Computed values

| Formula | Case | Theory | Remark | Core-level O 1s binding energy (from the vacuum level of the adsorbate-free surface, calibrated to one measured line) [eV] | Core-level O 1s binding-energy shift (relative to the substrate's own line) [eV] |
|---|---|---|---|---|---|
| (101) surface of α-cristobalite SiO₂ with a single-silanol density of 4.9 nm⁻² | surface O atom (bonded to Si, and to Ta of the adsorbate; 0.1 Å above the adsorbate-free surface's top heavy atom) beside the adsorbed product of the step O-H* + Ta(NMe2)5 → O-Ta(NMe2)4* + HNMe2, adsorbed at an areal density of 0.61/nm² | HSE06 ΔSCF on r2SCAN+rVV10 geometries | its lab check passed, but had no case like this; the product may have lower forms | 536.00 | -1.95 |